Computed values

According to hybrid DFT (HSE06), Ge10SiC in Cm (at 4 GPa) has a volume of 19.7 Å³/atom.
As measured, ZrO2 (cubic, Fm-3m) has a refractive index of 2.17. As measured, ZrO2 (phase not stated) has an electronic permittivity of 4.8 (refractive index squared). According to DFT (PBEsol), ferroelectric orthorhombic ZrO2 has a softest optical mode frequency at q = 0 (negative if unstable) of 124.6 cm⁻¹, an ε∞ (isotropic average) of 5.524 and a zero-frequency electronic refractive index (directional average) of 2.350.
At the DFT (r2SCAN) level, Na2AlNiO4 in P2/m (remark: not the ground state) shows a lattice parameter along the a axis of 4.933 Å, a unit cell dimension b of 2.945 Å, a unit-cell parameter c of 5.470 Å, a mass per unit volume of 4.265 g/cm3, a mean nearest-neighbour distance of 1.990 Å and a conventional unit cell angle β of 106.5 degrees.
At the DFT (PBEsol) level, Cr8Ir in I4/mmm (-3% uniaxial strain along [001]) shows a volume of 11.4 Å³/atom.
According to WC, L1₂-ordered Pt3Ag (-1% uniaxial strain along [110]) (remark: doubtful) has a near-Fermi-level density of states (DOS, window half-width ≈ 0.2 eV) of 0.941 states/eV per atom.
According to rVV10, ZrVS3Se in Pm (-0.75% uniaxial strain along [010]) has a volume of 21.1 Å³/atom.
At the PBEsol+DMFT level, VSn2 in P6222 shows a largest screened d-shell local moment in the paramagnetic phase of 0.937 Bohr magnetons, a max. instantaneous d moment of 2.256 Bohr magnetons and a quasiparticle mass renormalization of 1.890.
According to hybrid DFT (HSE06), GaAl3SbAs3 in P3m1 has a theoretical band-gap energy of 0.71 eV.
At the r²SCAN-L level, Ag3Cd2PO6 in C2/m shows an average electron effective mass of 0.33 m₀.
According to MS0, Zr2Rh4NiIr in Cmmm has a near-Fermi-level density of states (DOS, window half-width ≈ 0.2 eV) of 0.629 states/eV per atom.
According to DFT (r2SCAN), SrTiN2O8 in C2/c has a theoretical direct gap Eg,dir of 2.513 eV.
According to DFT (PBEsol), CuSiPS in R3m has a volume of 17.5 Å³/atom.
According to optB88-vdW, ZrSn2S4Se2 in C2/m has a volume of 24.8 Å³/atom.
According to r²SCAN+rVV10, TaRh in Pmma has a near-Fermi-level density of states (DOS, window half-width ≈ 0.4 eV) of 0.775 states/eV per atom.
At the PET-OMAD-S (machine-learned potential) level, Ag3Zn in Fm-3m shows a C11 of 104.8 GPa, a C12 of 112.1 GPa and a C44 of 48.76 GPa.
According to hybrid DFT (HSE06), CaPt2GeSi in P4/nmm has a near-Fermi-level density of states (DOS, window half-width ≈ 0.2 eV) of 0.347 states/eV per atom.
According to DFT (PBEsol), Hf3Ta2TiN6 in P3m1 has a mass per unit volume of 13.31 g/cm3, a mean nearest-neighbour distance of 2.185 Å, a lattice parameter along the a axis of 3.029 Å, a unit-cell parameter c of 16.16 Å and a mean Ti-site bond distance (CN = 6) of 2.156 Å.
At the DFT (r2SCAN) level, BaSrRhH5 in Imm2 (+2.4% uniaxial strain along [100]) shows a hole effective mass (harmonic mean over directions) of 1.690 m₀, a total energy per atom referenced to zero strain of 1.080 meV atom⁻¹ and a tension-positive uniaxial stress of 1.095 GPa.
At the DFT (PBEsol) level, CsAg2TlSe2 in P-3m1 shows an enthalpy of formation of -0.45 eV atom⁻¹.
At the DFT (PBEsol) level, LaZn2 in Imma (+1.5% biaxial strain in the (010) plane, other dimensions held) shows a mean nearest-neighbour distance of 2.778 Å, a shortest bond length from Zn to its first coordination sphere of 2.604 Å and a distance from Zn to its farthest first-shell neighbor of 2.788 Å.
At the DFT (r2SCAN) level, CdNi2 in Pnma shows an enthalpy of formation of 0.16 eV atom⁻¹.
According to MACE-MPA-0 (machine-learned potential), CuRh2Se4 in Fd-3m (-0.75% biaxial strain in the (100) plane) has a total energy per atom referenced to zero strain of 0.906 meV atom⁻¹ and an average in-plane normal stress (+ tensile, − compressive) of -0.963 GPa.
At the DFT (PBEsol) level, Co2FeGa in Fm-3m shows a bulk modulus of 216 GPa.
At the DFT (r2SCAN) level, Cd4SSeTe2 in C2/m shows an enthalpy of formation of -0.50 eV atom⁻¹.